First-principles data

compound  space group  method  remark  average electron effective mass [m_e]
AgP2SbSe6  C2, #5  GGA-PBE  doubtful  0.65